{"formula": "orthorhombic Si4 Ta1 Ti3", "sg": "Pmmm", "case": "uniaxial [001] strain of +2%", "xc": "revTPSS", "average DOS within approximately ±0.2 eV of the Fermi level [states/eV per atom]": 0.535}
{"formula": "monoclinic Au2 P3", "sg": "C2/m", "case": "uniaxial [001] strain of +3%", "xc": "PBEsol", "elastic strain energy [meV/atom]": 3.276, "uniaxial stress (tension positive) [GPa]": 1.928}
{"formula": "wurtzite SiGe", "sg": "P63mc", "case": "+2% uniaxial strain along [1-100], other dimensions held", "xc": "PBE", "average nearest-neighbor distance [Å]": 2.433, "shortest center-to-vertex distance in the Si coordination polyhedron [Å]": 2.433, "longest Si–X distance (X = first-shell neighbor) [Å]": 2.448}
{"formula": "rhombohedral Ag1 Cd3 O6 V1", "sg": "R3̄c", "xc": "PBE+U", "heat of formation [eV atom⁻¹]": -1.4}
{"formula": "hexagonal B4 Nb1 W1", "sg": "P6̄m2", "xc": "optB86b-vdW", "average DOS within approximately ±0.4 eV of the Fermi level [states/eV per atom]": 0.241}
{"formula": "orthorhombic Bi2 Cs2 O7 V2", "sg": "Imm2", "xc": "PBE+U", "largest local spin magnetic moment μ_spin [μB]": 1.860}
{"formula": "tetragonal Mn5 Ni4 Pt1", "sg": "P4/mmm", "xc": "r2SCAN", "total magnetic moment per atom [μ_B/atom]": 2.3}
{"formula": "tetragonal Cu1 O2 Sn1", "sg": "P4mm", "xc": "PBE+D3(BJ)", "volume [A^3/atom]": 15}
{"formula": "NdCoB2", "sg": "Pmn21", "xc": "PBE", "average DOS within approximately ±0.2 eV of the Fermi level [states/eV per atom]": 1.403, "spin polarization P close to the Fermi level [%]": 67.83, "largest local spin magnetic moment μ_spin [μB]": 3.180}
{"formula": "zincblende GaAs", "sg": "F4̄3m", "xc": "PBE", "incompressibility [GPa]": 61, "expt.": "bulk modulus = 75.5 GPa"}
{"formula": "beta-Sn₃N₄", "xc": "LDA", "remark": "doubtful", "crystallographic density Dx [g/cm3]": 6.027, "expt.": "Sn3N4 (γ, spinel, Fd-3m): density = 7.42 g/cm³"}
{"formula": "Ir2Cu3Al3", "sg": "P-6m2", "xc": "PBE", "a [Å]": 4.221, "cell length c [Å]": 7.682, "crystallographic density Dx [g/cm3]": 9.190, "average nearest-neighbor distance [Å]": 2.470}
{"formula": "monoclinic Ag4 Ni1 Pd1 Sn2", "sg": "Pm", "xc": "PBE", "remark": "doubtful: it includes the strain energy of another functional's geometry", "heat of formation [eV atom⁻¹]": 0.0}
{"formula": "orthorhombic Nb1 O4 Sn1", "sg": "Cmmm", "xc": "r2SCAN+rVV10", "calculated Eg [eV]": 0.0}
{"formula": "Li3BIn", "sg": "Pm-3m", "xc": "PBE", "lowest zone-center optical phonon frequency (negative if imaginary) [cm^-1]": -91.44}
{"formula": "trigonal Bi4 Ge1 Te7", "sg": "P3̄m1", "xc": "PBEsol", "calculated Eg [eV]": 0.3, "expt.": "band gap = 0.21 eV (electrical resistivity)"}